First-principles data

Crystal  System  Theory  Remark  Initial-state O 1s binding-energy shift (relative to its element's mean in the defect-free film) [eV]  Initial-state O 1s binding-energy shift (relative to the same atom without the defect) [eV]
amorphous InGaZnO4 (cooled at 3 K/ps)  O atom (bonded to 1 In and 2 Ga; 2.71 Å from the defect) at interstitial H (charge -1; as H on metal; nearest metals Zn at 1.5 Å, Ga at 2.5 Å, Ga at 2.7 Å, In at 2.9 Å and Ga at 3.0 Å)  r2SCAN  not checked against measurements; a learned potential made the glass; usually not the lowest form at this charge; includes a lasting rearrangement of the glass; without the cell's charged background, about 0.2 eV higher per unit of positive charge; with the core hole its sign may differ  -0.40  0.05